When Zn₃CoTe₄O₁₂ (P1̄) is calculated with HSE06 hybrid DFT, the transverse speed of sound in a polycrystal is 2.662 km/s and the elastic Debye temperature is 381.7 K.
When Zr₆CN₃ (C2) is calculated with PET-OMat-S (machine-learned potential), the transverse speed of sound in a polycrystal is 3.957 km/s and the elastic Debye temperature is 530.4 K.
When Ba4Ru4As3PF4 (I4mm) is calculated with PET-MAD-S 1.6 (machine-learned potential), the transverse speed of sound in a polycrystal is 2.402 km/s and the elastic Debye temperature is 291.3 K.
We ran PET-MAD-S 1.6 (machine-learned potential) on Zr₁₀ZnCdPb₆ (P3̄1m) and found that its transverse speed of sound in a polycrystal is 2.414 km/s and its elastic Debye temperature is 282.6 K.
When Zr₄Se₃S (I4mm) is calculated with MACE-MPA-0 (machine-learned potential), the transverse speed of sound in a polycrystal is 2.527 km/s and the elastic Debye temperature is 303.8 K.
When GaAl₂P₃ (Cc) is calculated with r2SCAN meta-GGA, the transverse speed of sound in a polycrystal is 4.288 km/s and the elastic Debye temperature is 518.7 K.
We ran SevenNet-0 (machine-learned potential) on TiV₃Mo₄Pd₄ (I4mm) and found that its transverse speed of sound in a polycrystal is 2.142 km/s and its elastic Debye temperature is 292.4 K.
When Co₃NiCu₆ (C2) is calculated with SevenNet-0 (machine-learned potential), the transverse speed of sound in a polycrystal is 2.203 km/s and the elastic Debye temperature is 329.3 K.
When ZrTiTa12W2 (Fm-3) is calculated with EAM (force field), the transverse speed of sound in a polycrystal is 1.911 km/s and the elastic Debye temperature is 241.3 K.
We ran PET-OMAD-S (machine-learned potential) on LiAl₂In₃S₄Se₄ (P4̄) and found that its transverse speed of sound in a polycrystal is 2.026 km/s and its elastic Debye temperature is 231.3 K.
When Cd8Se3STe4 (Pm) is calculated with Stillinger-Weber (force field), the transverse speed of sound in a polycrystal is 2.074 km/s and the elastic Debye temperature is 220.6 K.
When CsRbPdH₄ (P4̄n2) is calculated with GGA-PBEsol, the transverse speed of sound in a polycrystal is 1.249 km/s and the elastic Debye temperature is 149.0 K.
We ran MACE-MPA-0 (machine-learned potential) on Ta₃NbRu₂ (Amm2) and found that its transverse speed of sound in a polycrystal is 2.303 km/s and its elastic Debye temperature is 302.9 K.
We ran PET-MAD-S 1.6 (machine-learned potential) on Sc6Bi2SbSe3 (C2/m) and found that its transverse speed of sound in a polycrystal is 2.562 km/s and its elastic Debye temperature is 296.2 K.
We ran PET-OMAD-S (machine-learned potential) on TaNbW₄ (P1̄) and found that its transverse speed of sound in a polycrystal is 2.312 km/s and its elastic Debye temperature is 304.9 K.
We ran r2SCAN meta-GGA on Mg₂CdHgTeSe₃ (P1) and found that its transverse speed of sound in a polycrystal is 1.728 km/s and its elastic Debye temperature is 187.8 K.
When Cd₂Hg₈Se₃STe₆ (Pm) is calculated with Stillinger-Weber (force field), the transverse speed of sound in a polycrystal is 1.499 km/s and the elastic Debye temperature is 159.3 K.
We ran SevenNet-0+D3(BJ) (machine-learned potential) on Rb₆Te₅Se (P31m) (remark: doubtful: it relaxed to a cell whose proportions differ from the given one's by over 8%) and found that its transverse speed of sound in a polycrystal is 1.406 km/s and its elastic Debye temperature is 133.7 K.
When NiPt7Cu (Imm2) is calculated with EAM (force field), the transverse speed of sound in a polycrystal is 1.924 km/s and the elastic Debye temperature is 267.9 K.
We ran EAM (force field) on Fe9Mo3Co2 (Amm2) and found that its transverse speed of sound in a polycrystal is 3.079 km/s and its elastic Debye temperature is 444.1 K.
When Zr₄Nb₄BiSb₃ (Amm2) is calculated with r2SCAN meta-GGA, the transverse speed of sound in a polycrystal is 2.170 km/s and the elastic Debye temperature is 261.5 K.
We ran PET-OMAD-S (machine-learned potential) on Cu12AlGe3 (Im-3m) and found that its transverse speed of sound in a polycrystal is 2.108 km/s and its elastic Debye temperature is 307.4 K.
We ran PET-OMat-S (machine-learned potential) on Mg2Cd4Te3Se3 (P1) and found that its transverse speed of sound in a polycrystal is 1.714 km/s and its elastic Debye temperature is 180.2 K.
We ran MACE-MPA-0 (machine-learned potential) on Fe₂PtCoNi₅ (Cm) and found that its transverse speed of sound in a polycrystal is 3.042 km/s and its elastic Debye temperature is 444.3 K.